First-principles data

When TcOF3 (P2_12_12_1) is calculated with r2SCAN, the heat of formation is -2.13 eV/atom.
When KMnPSe5 (C2/m) is calculated with r²SCAN+rVV10, the heat of formation is -0.62 eV/atom.
We ran r2SCAN on Ti2Cr4C3As3 (C2/c) and found that its heat of formation is -0.43 eV/atom.
We ran r²SCAN+U on SrCoO3 (C2/c) and found that its heat of formation is -1.94 eV/atom.
We ran r²SCAN+rVV10 on RaCa4Te5 (C2/m) and found that its heat of formation is -1.90 eV/atom.
We ran r2SCAN on Ta4GeC2P (P-6m2) and found that its heat of formation is -0.69 eV/atom.
When Nb5Fe4P4 (I4/m) is calculated with r2SCAN, the heat of formation is -0.76 eV/atom.
We ran r2SCAN on CaY2InO (P4/mmm) and found that its heat of formation is -1.59 eV/atom.
We ran r²SCAN+rVV10 on K2TlYCl6 (P2_1/c) and found that its heat of formation is -2.27 eV/atom.
We ran r2SCAN on Sr2PdCuAs4 (Amm2) and found that its heat of formation is -0.79 eV/atom.
We ran r2SCAN on Ca2Pt3As (R-3m) and found that its heat of formation is -0.97 eV/atom.
We ran r2SCAN on ScAu2Ge (Cmcm) and found that its heat of formation is -0.55 eV/atom.